Task: estimate the r2SCAN+rVV10 result for Ti(OiPr)4 adsorbed on bare Pt(111) (undissociated, 0.60 molecules/nm²) (remark: the program warned about an electronic state).
Answer: shortest bond from adsorbate Ti to surface Pt 2.78 Å, shortest bond from adsorbate O to surface Pt 2.08 Å, largest change in Ti-O bond length on adsorption 0.226 Å, largest change in C-O bond length on adsorption 0.041 Å and largest change in C-H bond length on adsorption 0.010 Å